When an F atom (bonded to C; one of 3 alike) of intact adsorbed CF3 on Ru(0001) (clean surface) (coverage 0.99 per nm²) is calculated with r²SCAN on r²SCAN+rVV10 geometries, the net Bader charge of the fluorine atom in the ground state is -0.66 e, the Q_Bader of F (final state, incl. core-hole charge) is 0.00 e, the ΔN_Bader of the adsorbate (core-hole state minus ground state, overestimates charge transfer) is 0.45 and the max–min spread in initial-state F 1s chemical shifts among like atoms is 0.06 eV.
When an F atom (bonded to Si of the surface; one of 2 alike) of reacted XeF2 (split into Xe (with no bond to the surface) and 2 × F (on Si)) on pristine CoSi2(111) terminated by a complete Si–Co–Si triple layer (coverage 0.91 per nm²) is calculated with r²SCAN on r²SCAN+rVV10 geometries (remark: other products may be lower), the net Bader charge of the fluorine atom in the ground state is -0.85 e, the Q_Bader of F (final state, incl. core-hole charge) is -0.08 e and the ΔN_Bader of the adsorbate (core-hole state minus ground state, overestimates charge transfer) is 0.26.
When an F atom (bonded to Si, and to Al of the surface; F-Si 1.89 Å, F-surface Al 1.76 Å) of intact adsorbed SiF4 on clean α-Al2O3(0001) surface (coverage 0.73 per nm²) is calculated with r²SCAN on r²SCAN+rVV10 geometries (remark: partly dissociated, with a bond stretched by over 18%; a bond of the surface opens), the net Bader charge of the fluorine atom in the ground state is -0.86 e, the Q_Bader of F (final state, incl. core-hole charge) is -0.04 e and the ΔN_Bader of the adsorbate (core-hole state minus ground state, overestimates charge transfer) is 0.14.
When an F atom (bonded to Hf; F-Hf 1.90 Å; one of 2 alike) of intact adsorbed HfF4 on am-SiO2 with a surface concentration of 4.1 Si-CH3 moieties per nm² (coverage 0.69 per nm²) is calculated with r²SCAN on r²SCAN+rVV10 geometries (remark: one small patch, and a learned potential made the glass), the net Bader charge of the fluorine atom in the ground state is -0.69 e, the Q_Bader of F (final state, incl. core-hole charge) is 0.06 e, the ΔN_Bader of the adsorbate (core-hole state minus ground state, overestimates charge transfer) is 0.10 and the max–min spread in initial-state F 1s chemical shifts among like atoms is 0.26 eV.
We ran r²SCAN on r²SCAN+rVV10 geometries on an F atom (in F5Mo; bonded to Mo; F-Mo 1.92 Å) of reacted MoF6 (split into F5Mo (on N) and F (on Si)) on amorphous Si3N4 (NH2: 4.3 nm⁻², NH: 4.3 nm⁻²) (coverage 0.86 per nm²) (remark: one small patch, and a learned potential made the glass; the surface is metastable, as it has a lower form; other products may be lower; less sure, as electrons probably drifted into a level that the hole pulls down) and found that its Q_Bader of F (final state, incl. core-hole charge) is 0.03 e and its ΔN_Bader of the adsorbate (core-hole state minus ground state, overestimates charge transfer) is 0.35.
When interstitial F next to interstitial H in monoclinic ZrO2 (P21/c) (charge 0, atom: F with 3 Zr at 2.14 to 2.42 Å and 6 O at 2.27 to 2.63 Å, part of the defect) is calculated with r2SCAN, the net Bader charge on F in the ground state is -0.80 e.
When an F atom (in F5Mo; bonded to Mo; one of 2 alike) of the adsorbed product of the step O-H* + MoF6 → O-MoF5* + HF on hydroxylated monoclinic HfO2(-111) surface (2.3 terminal OH/nm², 2.3 bridging OH/nm²) (coverage 0.76 per nm²) is calculated with r²SCAN on r²SCAN+rVV10 geometries (remark: the product may have lower forms), the net Bader charge of the fluorine atom in the ground state is -0.54 e, the Q_Bader of F (final state, incl. core-hole charge) is 0.06 e and the ΔN_Bader of the adsorbate (core-hole state minus ground state, overestimates charge transfer) is 0.38.
When an F atom (bonded to 3 Mo of the surface; one of 2 alike) of reacted MoF6 (split into F4Mo (on Mo and O) and 2 × F (on Mo)) on Mo(110)-(2×1)-O (θ = 1/2, 3-fold hollow sites) (coverage 0.89 per nm²) is calculated with r²SCAN on r²SCAN+rVV10 geometries (remark: other products may be lower), the net Bader charge of the fluorine atom in the ground state is -0.70 e, the Q_Bader of F (final state, incl. core-hole charge) is -0.06 e and the ΔN_Bader of the adsorbate (core-hole state minus ground state, overestimates charge transfer) is 0.42.
When an F atom (bonded to C) of intact adsorbed CF on Rh(111) (clean surface) (coverage 1.01 per nm²) is calculated with r²SCAN on r²SCAN+rVV10 geometries, the net Bader charge of the fluorine atom in the ground state is -0.65 e, the Q_Bader of F (final state, incl. core-hole charge) is 0.00 e and the ΔN_Bader of the adsorbate (core-hole state minus ground state, overestimates charge transfer) is 0.77.
We ran r²SCAN on r²SCAN+rVV10 geometries on an F atom (bonded to C; one of 3 alike) of intact adsorbed CF3COOH on bare Si(100) in the p(2×2) buckled-dimer reconstruction (coverage 0.85 per nm²) (remark: at best metastable, as a reacted form is lower) and found that its net Bader charge of the fluorine atom in the ground state is -0.67 e, its Q_Bader of F (final state, incl. core-hole charge) is 0.07 e, its ΔN_Bader of the adsorbate (core-hole state minus ground state, overestimates charge transfer) is 0.18 and its max–min spread in initial-state F 1s chemical shifts among like atoms is 0.08 eV.
When an F atom (bonded to Mo, and to Al of the surface; F-Mo 2.21 Å, F-surface Al 1.78 Å; one of 2 alike) of intact adsorbed MoF6 on clean NiAl(110) (coverage 1.08 per nm²) is calculated with r²SCAN on r²SCAN+rVV10 geometries (remark: partly dissociated, with a bond stretched by over 18%), the net Bader charge of the fluorine atom in the ground state is -0.83 e, the Q_Bader of F (final state, incl. core-hole charge) is -0.10 e and the ΔN_Bader of the adsorbate (core-hole state minus ground state, overestimates charge transfer) is 0.52.
When an F atom (in F5W; bonded to W; accepting 2 H bonds from N; one of 4 alike) of the adsorbed product of the step N-H* + WF6 → N-WF5* + HF on AlN(10-10) with one NH2 adsorbed at each top-layer Al site and one H at each top-layer N site (coverage 1.08 per nm²) is calculated with r²SCAN on r²SCAN+rVV10 geometries (remark: the product may have lower forms), the net Bader charge of the fluorine atom in the ground state is -0.73 e, the Q_Bader of F (final state, incl. core-hole charge) is -0.01 e, the ΔN_Bader of the adsorbate (core-hole state minus ground state, overestimates charge transfer) is 0.18 and the max–min spread in initial-state F 1s chemical shifts among like atoms is 0.31 eV.
When an F atom (in F4W; bonded to W, and to Al of the surface) of reacted WF6 (split into F4W (on Al and Ru) and 2 × F (on Al and Ru)) on clean RuAl(110) (coverage 1.00 per nm²) is calculated with r²SCAN on r²SCAN+rVV10 geometries (remark: other products may be lower), the net Bader charge of the fluorine atom in the ground state is -0.79 e, the Q_Bader of F (final state, incl. core-hole charge) is -0.08 e and the ΔN_Bader of the adsorbate (core-hole state minus ground state, overestimates charge transfer) is 0.61.
We ran r2SCAN on F in an interstitial position (F_i) in diamond-cubic germanium (at the measured lattice, charge +1, atom: F with 2 Ge at 1.90 Å, part of the defect) and found that its net Bader charge on F in the ground state is -0.76 e.
We ran r²SCAN on r²SCAN+rVV10 geometries on an F atom (bonded to C, and to Ti of the surface; one of 2 alike) of intact adsorbed hexafluorobutadiene on clean TiN(100) (coverage 0.86 per nm²) (remark: partly dissociated, with a bond stretched by over 18%; at best metastable, as a reacted form is lower) and found that its net Bader charge of the fluorine atom in the ground state is -0.65 e, its Q_Bader of F (final state, incl. core-hole charge) is -0.01 e and its ΔN_Bader of the adsorbate (core-hole state minus ground state, overestimates charge transfer) is 0.63.
We ran r²SCAN on r²SCAN+rVV10 geometries on an F atom (bonded to C, and to Ir of the surface) of intact adsorbed hexafluorobutadiene on p(2×2)-O/Ir(111) (0.25 ML, fcc hollow) (coverage 0.98 per nm²) (remark: at best metastable, as a reacted form is lower; a bond of the surface opens) and found that its net Bader charge of the fluorine atom in the ground state is -0.62 e, its Q_Bader of F (final state, incl. core-hole charge) is 0.01 e and its ΔN_Bader of the adsorbate (core-hole state minus ground state, overestimates charge transfer) is 0.54.